Simulation summary

gas-phase reaction Zr(OEt)4 + NH3 → Zr(NH2)(OEt)3 + EtOH by transition-state theory on ωB97M(2)//PBE0-D3(BJ) (remark: not checked against measurements; the saddle lies below the separated products; the barrier from the reactants' complex may be much higher) => log10 of the pseudo-first-order rate coefficient (s⁻¹) at 200 °C under 100 Pa of the co-reactant -2.6, log10 of the pseudo-first-order rate coefficient (s⁻¹) at 300 °C under 100 Pa of the co-reactant -1.8, log10 of the pseudo-first-order rate coefficient (s⁻¹) at 400 °C under 100 Pa of the co-reactant -1.1
wz-Al0.67Sc0.33N with Si and compensating vacancies on 12.5% and 4.17% of the cation lattice sites, respectively, zero stress, one Al24Sc16Si6N48 special quasirandom structure (SQS) by r2SCAN+rVV10 => average AIM (Bader) charge of Al 2.49 e, average AIM (Bader) charge of Sc 1.88 e, average AIM (Bader) charge of Si 3.14 e, average AIM (Bader) charge of N -2.27 e